First-principles data

Within PBEsol on HSE06 geometries, Pt on Ga's site in zinc-blende GaAs in F-43m (charge 0, spin 3/2, about Td symmetry, nucleus: As with 4 Ga at 2.45 to 2.46 Å, 6.18 Å from the atom with the most spin, mean of 12 alike) (remark: the ground state is unsure; the isotropic part lacks core polarization; in a test radical the isotropic part was over 25% off the all-electron value) is found to have an isotropic ⁷⁵As hyperfine coupling a of 15.7 MHz and an axial ⁷⁵As hyperfine coupling b (A∥ = a + 2b) of 3.88 MHz.